Relaxed structures from a DFT study of Ir(cyclo[C(CHCH3)CHCHCHCH]) adsorbed on Ir(111) precovered with 3.9 N per nm²

They can include metastable forms and reference structures, such as a clean host or a free molecule. Learned potentials proposed many of the starting structures, and made any amorphous part.

A slab (C7H8Ir97N4), relaxed in rev-vdW-DF2 with the first 64 atoms held:
116
Lattice="10.9144 0 0 -5.4572 9.4522 0 0 0 30" pbc="T T F"
Ir 1.364 0.788 6
Ir 4.093 0.788 6
Ir 6.822 0.788 6
Ir 9.55 0.788 6
Ir 0 3.151 6
Ir 2.729 3.151 6
Ir 5.457 3.151 6
Ir 8.186 3.151 6
Ir -1.364 5.514 6
Ir 1.364 5.514 6
Ir 4.093 5.514 6
Ir 6.822 5.514 6
Ir -2.729 7.877 6
Ir 0 7.877 6
Ir 2.729 7.877 6
Ir 5.457 7.877 6
Ir 0 0 8.228
Ir 2.729 0 8.228
Ir 5.457 0 8.228
Ir 8.186 0 8.228
Ir -1.364 2.363 8.228
Ir 1.364 2.363 8.228
Ir 4.093 2.363 8.228
Ir 6.822 2.363 8.228
Ir -2.729 4.726 8.228
Ir 0 4.726 8.228
Ir 2.729 4.726 8.228
Ir 5.457 4.726 8.228
Ir -4.093 7.089 8.228
Ir -1.364 7.089 8.228
Ir 1.364 7.089 8.228
Ir 4.093 7.089 8.228
Ir 0 1.575 10.456
Ir 2.729 1.575 10.456
Ir 5.457 1.575 10.456
Ir 8.186 1.575 10.456
Ir -1.364 3.938 10.456
Ir 1.364 3.938 10.456
Ir 4.093 3.938 10.456
Ir 6.822 3.938 10.456
Ir -2.729 6.301 10.456
Ir 0 6.301 10.456
Ir 2.729 6.301 10.456
Ir 5.457 6.301 10.456
Ir -4.093 8.665 10.456
Ir -1.364 8.665 10.456
Ir 1.364 8.665 10.456
Ir 4.093 8.665 10.456
Ir 1.364 0.788 12.684
Ir 4.093 0.788 12.684
Ir 6.822 0.788 12.684
Ir 9.55 0.788 12.684
Ir 0 3.151 12.684
Ir 2.729 3.151 12.684
Ir 5.457 3.151 12.684
Ir 8.186 3.151 12.684
Ir -1.364 5.514 12.684
Ir 1.364 5.514 12.684
Ir 4.093 5.514 12.684
Ir 6.822 5.514 12.684
Ir -2.729 7.877 12.684
Ir 0 7.877 12.684
Ir 2.729 7.877 12.684
Ir 5.457 7.877 12.684
Ir -2.73 9.45 14.837
Ir -0.003 0.005 14.899
Ir 4.1 2.348 14.939
Ir 1.367 2.357 14.914
Ir 6.829 2.353 14.882
Ir 9.546 2.359 14.854
Ir -2.709 4.713 14.859
Ir 0.023 4.726 14.921
Ir 2.744 4.725 14.865
Ir 5.452 4.734 14.89
Ir -4.091 7.086 14.924
Ir -1.358 7.096 14.903
Ir 1.373 7.084 14.864
Ir 4.099 7.065 14.933
Ir -0.001 9.437 14.895
Ir 2.738 9.45 14.938
Ir 6.822 4.021 17.024
Ir -0.009 1.577 17.142
Ir 2.707 1.569 17.149
Ir 5.467 1.557 17.125
Ir 1.385 3.906 17.14
Ir -1.347 3.989 17.144
Ir -2.712 6.239 17.062
Ir 4.123 8.639 17.08
Ir -1.367 8.663 17.134
Ir 4.151 3.896 17.18
Ir -0.067 6.31 17.166
Ir 2.76 6.327 17.218
Ir -4.151 8.637 17.164
Ir 1.352 8.72 17.157
Ir 8.124 1.568 17.267
Ir 5.499 6.333 17.311
N -1.34 2.397 18.303
N 2.721 4.651 18.317
N 1.274 7.151 18.302
N -2.757 9.423 18.28
Ir 5.963 3.004 19.123
C 5.673 6.276 19.515
H 6.639 6.79 19.638
H 4.552 8.123 19.797
H 3.58 6.661 20.072
C 5.819 4.933 20.165
C 4.58 7.097 20.201
H 8.052 4.668 20.301
H 3.694 4.197 20.455
C 7.057 4.288 20.53
C 4.758 4.026 20.608
C 6.765 3.034 21.178
C 5.341 2.896 21.27
H 4.787 7.17 21.286
H 7.505 2.325 21.541
H 4.799 2.058 21.7

A slab (C7H8Ir97N4), relaxed in rev-vdW-DF2 with the first 64 atoms held:
116
Lattice="10.9144 0 0 -5.4572 9.4522 0 0 0 30" pbc="T T F"
Ir 1.364 0.788 6
Ir 4.093 0.788 6
Ir 6.822 0.788 6
Ir 9.55 0.788 6
Ir 0 3.151 6
Ir 2.729 3.151 6
Ir 5.457 3.151 6
Ir 8.186 3.151 6
Ir -1.364 5.514 6
Ir 1.364 5.514 6
Ir 4.093 5.514 6
Ir 6.822 5.514 6
Ir -2.729 7.877 6
Ir 0 7.877 6
Ir 2.729 7.877 6
Ir 5.457 7.877 6
Ir 0 0 8.228
Ir 2.729 0 8.228
Ir 5.457 0 8.228
Ir 8.186 0 8.228
Ir -1.364 2.363 8.228
Ir 1.364 2.363 8.228
Ir 4.093 2.363 8.228
Ir 6.822 2.363 8.228
Ir -2.729 4.726 8.228
Ir 0 4.726 8.228
Ir 2.729 4.726 8.228
Ir 5.457 4.726 8.228
Ir -4.093 7.089 8.228
Ir -1.364 7.089 8.228
Ir 1.364 7.089 8.228
Ir 4.093 7.089 8.228
Ir 0 1.575 10.456
Ir 2.729 1.575 10.456
Ir 5.457 1.575 10.456
Ir 8.186 1.575 10.456
Ir -1.364 3.938 10.456
Ir 1.364 3.938 10.456
Ir 4.093 3.938 10.456
Ir 6.822 3.938 10.456
Ir -2.729 6.301 10.456
Ir 0 6.301 10.456
Ir 2.729 6.301 10.456
Ir 5.457 6.301 10.456
Ir -4.093 8.665 10.456
Ir -1.364 8.665 10.456
Ir 1.364 8.665 10.456
Ir 4.093 8.665 10.456
Ir 1.364 0.788 12.684
Ir 4.093 0.788 12.684
Ir 6.822 0.788 12.684
Ir 9.55 0.788 12.684
Ir 0 3.151 12.684
Ir 2.729 3.151 12.684
Ir 5.457 3.151 12.684
Ir 8.186 3.151 12.684
Ir -1.364 5.514 12.684
Ir 1.364 5.514 12.684
Ir 4.093 5.514 12.684
Ir 6.822 5.514 12.684
Ir -2.729 7.877 12.684
Ir 0 7.877 12.684
Ir 2.729 7.877 12.684
Ir 5.457 7.877 12.684
Ir 6.822 2.358 14.838
Ir 2.725 0.008 14.889
Ir 8.195 0 14.913
Ir 1.388 2.347 14.945
Ir -1.362 2.362 14.915
Ir 4.085 2.364 14.925
Ir 0.018 4.74 14.901
Ir 2.718 4.727 14.851
Ir 5.445 4.708 14.895
Ir 8.195 4.701 14.889
Ir -4.082 7.084 14.915
Ir -1.356 7.081 14.904
Ir 1.365 7.08 14.86
Ir 4.092 7.08 14.939
Ir -5.44 9.449 14.857
Ir 0.027 9.449 14.886
Ir -1.36 8.761 17.02
Ir 5.423 1.554 17.145
Ir 8.2 1.573 17.138
Ir 4.092 3.934 17.131
Ir -1.317 3.964 17.072
Ir -2.799 6.217 17.141
Ir 5.464 6.261 17.078
Ir 1.381 8.669 17.126
Ir 4.096 8.658 17.134
Ir -0.007 1.63 17.156
Ir 1.315 3.908 17.154
Ir 6.81 3.979 17.153
Ir 2.746 6.327 17.233
Ir -4.032 8.616 17.183
Ir 2.764 1.552 17.326
Ir -0.114 6.325 17.287
N 0 0.013 18.264
N 6.812 2.367 18.267
N 2.711 4.622 18.306
N 1.285 7.162 18.355
Ir -2.192 7.656 19.093
C 2.862 1.46 19.54
H 3.781 2.048 19.692
H 0.732 1.673 20.04
H 1.624 3.207 19.957
C 3.094 0.114 20.156
C 1.697 2.154 20.25
H -0.119 9.38 20.235
H -4.456 8.764 20.515
C -1.094 8.964 20.485
C -3.383 8.622 20.625
C -1.326 7.696 21.127
H 1.861 2.117 21.344
C -2.741 7.506 21.256
H -0.552 7.008 21.458
H -3.239 6.646 21.695

A slab (C7H8Ir97N4), relaxed in rev-vdW-DF2 with the first 64 atoms held:
116
Lattice="10.9144 0 0 -5.4572 9.4522 0 0 0 30" pbc="T T F"
Ir 1.364 0.788 6
Ir 4.093 0.788 6
Ir 6.822 0.788 6
Ir 9.55 0.788 6
Ir 0 3.151 6
Ir 2.729 3.151 6
Ir 5.457 3.151 6
Ir 8.186 3.151 6
Ir -1.364 5.514 6
Ir 1.364 5.514 6
Ir 4.093 5.514 6
Ir 6.822 5.514 6
Ir -2.729 7.877 6
Ir 0 7.877 6
Ir 2.729 7.877 6
Ir 5.457 7.877 6
Ir 0 0 8.228
Ir 2.729 0 8.228
Ir 5.457 0 8.228
Ir 8.186 0 8.228
Ir -1.364 2.363 8.228
Ir 1.364 2.363 8.228
Ir 4.093 2.363 8.228
Ir 6.822 2.363 8.228
Ir -2.729 4.726 8.228
Ir 0 4.726 8.228
Ir 2.729 4.726 8.228
Ir 5.457 4.726 8.228
Ir -4.093 7.089 8.228
Ir -1.364 7.089 8.228
Ir 1.364 7.089 8.228
Ir 4.093 7.089 8.228
Ir 0 1.575 10.456
Ir 2.729 1.575 10.456
Ir 5.457 1.575 10.456
Ir 8.186 1.575 10.456
Ir -1.364 3.938 10.456
Ir 1.364 3.938 10.456
Ir 4.093 3.938 10.456
Ir 6.822 3.938 10.456
Ir -2.729 6.301 10.456
Ir 0 6.301 10.456
Ir 2.729 6.301 10.456
Ir 5.457 6.301 10.456
Ir -4.093 8.665 10.456
Ir -1.364 8.665 10.456
Ir 1.364 8.665 10.456
Ir 4.093 8.665 10.456
Ir 1.364 0.788 12.684
Ir 4.093 0.788 12.684
Ir 6.822 0.788 12.684
Ir 9.55 0.788 12.684
Ir 0 3.151 12.684
Ir 2.729 3.151 12.684
Ir 5.457 3.151 12.684
Ir 8.186 3.151 12.684
Ir -1.364 5.514 12.684
Ir 1.364 5.514 12.684
Ir 4.093 5.514 12.684
Ir 6.822 5.514 12.684
Ir -2.729 7.877 12.684
Ir 0 7.877 12.684
Ir 2.729 7.877 12.684
Ir 5.457 7.877 12.684
Ir 9.549 2.36 14.845
Ir -1.366 7.091 14.846
Ir 8.197 0.01 14.91
Ir 10.911 0.002 14.909
Ir 4.099 2.346 14.937
Ir 1.367 2.359 14.92
Ir 6.826 2.358 14.888
Ir -2.707 4.721 14.884
Ir 0.008 4.725 14.917
Ir 2.745 4.717 14.851
Ir 5.45 4.736 14.894
Ir -4.083 7.092 14.916
Ir 1.363 7.086 14.911
Ir 4.113 7.064 14.915
Ir -2.731 9.442 14.853
Ir -0.008 9.43 14.909
Ir 6.817 4.021 17.025
Ir 5.452 1.544 17.123
Ir -0.011 1.573 17.145
Ir 2.703 1.573 17.147
Ir -1.347 3.938 17.131
Ir 1.378 3.938 17.139
Ir -2.748 6.247 17.141
Ir 0.018 6.293 17.137
Ir 4.079 8.622 17.088
Ir 1.402 8.683 17.079
Ir 4.146 3.9 17.184
Ir 2.726 6.362 17.153
Ir -4.17 8.659 17.161
Ir -1.328 8.68 17.24
Ir 8.11 1.557 17.285
Ir 5.506 6.335 17.292
N 2.607 0.027 18.318
N -1.352 2.373 18.314
N 2.729 4.763 18.274
N -1.376 6.972 18.312
Ir 5.948 2.987 19.12
C 5.64 6.271 19.504
H 6.596 6.797 19.646
H 4.507 8.108 19.79
H 3.532 6.64 20.013
C 5.795 4.928 20.15
C 4.527 7.076 20.176
H 8.029 4.681 20.283
H 3.676 4.182 20.455
C 7.039 4.293 20.514
C 4.741 4.017 20.601
C 6.756 3.043 21.174
C 5.333 2.895 21.269
H 4.705 7.128 21.267
H 7.501 2.341 21.54
H 4.798 2.057 21.707

A slab (C7H8Ir97N4), relaxed in rev-vdW-DF2 with the first 64 atoms held:
116
Lattice="10.9144 0 0 -5.4572 9.4522 0 0 0 30" pbc="T T F"
Ir 1.364 0.788 6
Ir 4.093 0.788 6
Ir 6.822 0.788 6
Ir 9.55 0.788 6
Ir 0 3.151 6
Ir 2.729 3.151 6
Ir 5.457 3.151 6
Ir 8.186 3.151 6
Ir -1.364 5.514 6
Ir 1.364 5.514 6
Ir 4.093 5.514 6
Ir 6.822 5.514 6
Ir -2.729 7.877 6
Ir 0 7.877 6
Ir 2.729 7.877 6
Ir 5.457 7.877 6
Ir 0 0 8.228
Ir 2.729 0 8.228
Ir 5.457 0 8.228
Ir 8.186 0 8.228
Ir -1.364 2.363 8.228
Ir 1.364 2.363 8.228
Ir 4.093 2.363 8.228
Ir 6.822 2.363 8.228
Ir -2.729 4.726 8.228
Ir 0 4.726 8.228
Ir 2.729 4.726 8.228
Ir 5.457 4.726 8.228
Ir -4.093 7.089 8.228
Ir -1.364 7.089 8.228
Ir 1.364 7.089 8.228
Ir 4.093 7.089 8.228
Ir 0 1.575 10.456
Ir 2.729 1.575 10.456
Ir 5.457 1.575 10.456
Ir 8.186 1.575 10.456
Ir -1.364 3.938 10.456
Ir 1.364 3.938 10.456
Ir 4.093 3.938 10.456
Ir 6.822 3.938 10.456
Ir -2.729 6.301 10.456
Ir 0 6.301 10.456
Ir 2.729 6.301 10.456
Ir 5.457 6.301 10.456
Ir -4.093 8.665 10.456
Ir -1.364 8.665 10.456
Ir 1.364 8.665 10.456
Ir 4.093 8.665 10.456
Ir 1.364 0.788 12.684
Ir 4.093 0.788 12.684
Ir 6.822 0.788 12.684
Ir 9.55 0.788 12.684
Ir 0 3.151 12.684
Ir 2.729 3.151 12.684
Ir 5.457 3.151 12.684
Ir 8.186 3.151 12.684
Ir -1.364 5.514 12.684
Ir 1.364 5.514 12.684
Ir 4.093 5.514 12.684
Ir 6.822 5.514 12.684
Ir -2.729 7.877 12.684
Ir 0 7.877 12.684
Ir 2.729 7.877 12.684
Ir 5.457 7.877 12.684
Ir 4.095 2.363 14.848
Ir 0.001 4.725 14.845
Ir 2.735 9.45 14.846
Ir 5.465 0.01 14.9
Ir -1.353 2.355 14.928
Ir 1.374 2.37 14.896
Ir 6.821 2.353 14.906
Ir -2.722 4.724 14.899
Ir 2.724 4.715 14.894
Ir 5.471 4.709 14.926
Ir -4.093 7.09 14.856
Ir -1.364 7.076 14.899
Ir 1.377 7.088 14.924
Ir 4.106 7.088 14.905
Ir -2.719 9.45 14.932
Ir 5.461 9.443 14.902
Ir 0.049 1.551 17.074
Ir 5.463 1.577 17.139
Ir 1.371 3.935 17.139
Ir 6.873 3.93 17.114
Ir -2.692 6.305 17.122
Ir 2.763 6.275 17.07
Ir -1.311 8.635 17.076
Ir 4.103 8.663 17.146
Ir 2.687 1.553 17.175
Ir 8.181 1.627 17.166
Ir -1.392 3.908 17.162
Ir 4.071 3.981 17.16
Ir 5.382 6.282 17.166
Ir 0.014 6.353 17.166
Ir -4.094 8.726 17.185
Ir 1.325 8.652 17.168
N 8.187 0.008 18.279
N 4.09 2.365 18.282
N 0.004 4.726 18.278
N -4.079 7.111 18.321
Ir 6.788 5.421 19.326
H 7.421 2.619 20.122
H 4.928 3.549 20.494
C 7.169 3.587 20.552
C 5.845 4.077 20.747
H 0.112 5.765 20.71
H -1.012 3.408 20.78
C 8.141 4.515 21.135
C -1.41 4.351 21.167
C 5.95 5.406 21.312
C 7.346 5.711 21.434
C -0.432 5.38 21.594
H 5.12 6.051 21.59
H -3.168 6.653 21.803
H -0.901 6.233 22.102
H 0.334 4.951 22.261

A slab (C7H8Ir97N4), relaxed in rev-vdW-DF2 with the first 64 atoms held:
116
Lattice="10.9144 0 0 -5.4572 9.4522 0 0 0 30" pbc="T T F"
Ir 1.364 0.788 6
Ir 4.093 0.788 6
Ir 6.822 0.788 6
Ir 9.55 0.788 6
Ir 0 3.151 6
Ir 2.729 3.151 6
Ir 5.457 3.151 6
Ir 8.186 3.151 6
Ir -1.364 5.514 6
Ir 1.364 5.514 6
Ir 4.093 5.514 6
Ir 6.822 5.514 6
Ir -2.729 7.877 6
Ir 0 7.877 6
Ir 2.729 7.877 6
Ir 5.457 7.877 6
Ir 0 0 8.228
Ir 2.729 0 8.228
Ir 5.457 0 8.228
Ir 8.186 0 8.228
Ir -1.364 2.363 8.228
Ir 1.364 2.363 8.228
Ir 4.093 2.363 8.228
Ir 6.822 2.363 8.228
Ir -2.729 4.726 8.228
Ir 0 4.726 8.228
Ir 2.729 4.726 8.228
Ir 5.457 4.726 8.228
Ir -4.093 7.089 8.228
Ir -1.364 7.089 8.228
Ir 1.364 7.089 8.228
Ir 4.093 7.089 8.228
Ir 0 1.575 10.456
Ir 2.729 1.575 10.456
Ir 5.457 1.575 10.456
Ir 8.186 1.575 10.456
Ir -1.364 3.938 10.456
Ir 1.364 3.938 10.456
Ir 4.093 3.938 10.456
Ir 6.822 3.938 10.456
Ir -2.729 6.301 10.456
Ir 0 6.301 10.456
Ir 2.729 6.301 10.456
Ir 5.457 6.301 10.456
Ir -4.093 8.665 10.456
Ir -1.364 8.665 10.456
Ir 1.364 8.665 10.456
Ir 4.093 8.665 10.456
Ir 1.364 0.788 12.684
Ir 4.093 0.788 12.684
Ir 6.822 0.788 12.684
Ir 9.55 0.788 12.684
Ir 0 3.151 12.684
Ir 2.729 3.151 12.684
Ir 5.457 3.151 12.684
Ir 8.186 3.151 12.684
Ir -1.364 5.514 12.684
Ir 1.364 5.514 12.684
Ir 4.093 5.514 12.684
Ir 6.822 5.514 12.684
Ir -2.729 7.877 12.684
Ir 0 7.877 12.684
Ir 2.729 7.877 12.684
Ir 5.457 7.877 12.684
Ir 4.094 2.36 14.845
Ir -0.001 4.726 14.849
Ir -4.092 7.089 14.845
Ir 5.465 0.003 14.899
Ir 8.187 0 14.858
Ir -1.35 2.359 14.926
Ir 1.366 2.365 14.913
Ir 6.822 2.358 14.897
Ir -2.721 4.736 14.894
Ir 2.724 4.713 14.898
Ir 5.466 4.716 14.927
Ir -1.366 7.078 14.895
Ir 1.373 7.083 14.929
Ir 4.107 7.093 14.897
Ir -5.453 9.445 14.896
Ir -2.716 9.445 14.929
Ir 0.035 1.539 17.103
Ir 5.465 1.57 17.142
Ir 1.369 3.936 17.137
Ir 6.867 3.915 17.07
Ir -2.722 6.297 17.141
Ir 2.785 6.275 17.073
Ir -1.317 8.636 17.074
Ir 4.108 8.636 17.141
Ir 2.681 1.554 17.165
Ir 8.172 1.641 17.175
Ir -1.409 3.937 17.166
Ir 4.085 3.98 17.167
Ir 5.422 6.267 17.168
Ir 0.002 6.354 17.172
Ir 1.312 8.637 17.178
Ir -4.076 8.7 17.164
N 4.087 2.359 18.276
N 0.001 4.734 18.28
N -4.091 7.085 18.284
N 2.708 9.439 18.329
Ir 9.691 0.841 19.317
H 1.524 0.87 20.181
H 0.104 3.196 20.305
C 0.518 0.988 20.579
C -0.229 2.218 20.648
H 5.425 8.344 21.125
C 5.139 9.393 21.098
C 9.406 1.904 21.218
H 8.601 2.621 21.372
C 9.398 0.524 21.714
H 2.088 7.407 21.995
C 2.914 9.345 22.368
H 3.799 7.375 22.472
H 7.503 0.499 22.639
C 2.844 7.887 22.645
H 2.526 7.689 23.681
